compound & symmetry & system & theory & result \\
\hline
MgGa2V3O8 & C2/m & (110) surface, ending in V over Ga, from the bulk band edges & r2SCAN & VBM depth below vacuum 4.34 eV \\
Sr3Ag4Sb4 & Immm & (011) surface, ending in SrAg over Sb & r2SCAN+rVV10 & γ$_{surf}$ 0.67 J/m2 \\
Na$_{2}$OsO$_{4}$ & P$\bar{6}$2m, No. 189 & (10$\bar{1}$0) surface plane, outermost layer O, subsurface O and NaOs & r2SCAN & γ$_{surf}$ 0.49 J/m2 \\
Sr3BiN & Pm-3m & (100) surface, ending in half a plane of Sr2N over SrBi & r2SCAN+rVV10 & offset of the empty surface band minimum below the bulk CBM 0.26 eV; directionally averaged tensile surface stress 0.8 N/m \\